Calculations on MoOBr3* → MoOBr2* + Br* on Mo(110) already carrying 8.9 × 10¹⁴ C adatoms/cm² (surface cell area 1.12 nm²) with optB88-vdW//rev-vdW-DF2 (remark: the same calculation in rev-vdW-DF2 missed its lab check on clean surfaces' barriers; the layer has a lower arrangement that the search missed; the surface itself rearranges; may include a further rebuilding of the surface; the clean surface was searched harder than the layer) yield a change in transition-state energy from the clean surface, with both energies relative to the gas of 0.00 eV.

With r²SCAN+rVV10//rev-vdW-DF2, we obtain for the reaction HCOOH* → HCO* + OH* on Ru(0001) precovered with 1.9 (Cp) per nm² (surface cell area 1.59 nm²) (remark: the same calculation in rev-vdW-DF2 missed its lab check on clean surfaces' barriers; a reactant or product has no intact minimum; the clean surface's cell may differ in width; the top lies below the separated reactants or products) a change in transition-state energy from the clean surface, with both energies relative to the gas of -0.18 eV.